Calculated properties

With r2SCAN+rVV10, we obtain for the reaction GaEt3 → GaEt2* + Et* (dissociative adsorption) on clean TiN(100) (surface supercell of 1.16 nm²) (remark: a structure isn't fully relaxed) a Ga-C distance at the transition state (a bond that the reaction breaks) of 3.02 Å and a lower bound on the transition state's imaginary frequency of 76 cm-1.